First-principles data

G0W0 from HSE06 gives MgHg2Te3 in #9 (start: HSE06) a smallest direct quasiparticle gap from G0W0 on top of HSE06 of 1.38 eV and a difference between the lowest direct and fundamental band gaps (E_dir − E_g) from G₀W₀ on top of HSE06 of 0.00 eV.

G0W0 from HSE06 predicts that Bi4As2Se3 in #164 (start: HSE06) has a smallest direct quasiparticle gap from G0W0 on top of HSE06 of 0.47 eV and a difference between the lowest direct and fundamental band gaps (E_dir − E_g) from G₀W₀ on top of HSE06 of 0.00 eV.

G0W0 from HSE06 predicts that Sc2Te3 in #70 (start: HSE06) has a smallest direct quasiparticle gap from G0W0 on top of HSE06 of 1.06 eV and a difference between the lowest direct and fundamental band gaps (E_dir − E_g) from G₀W₀ on top of HSE06 of 0.00 eV.

G0W0 from HSE06 predicts that FeOCl-type ZrNBr (start: HSE06) has a smallest direct quasiparticle gap from G0W0 on top of HSE06 of 3.42 eV and a difference between the lowest direct and fundamental band gaps (E_dir − E_g) from G₀W₀ on top of HSE06 of 0.00 eV.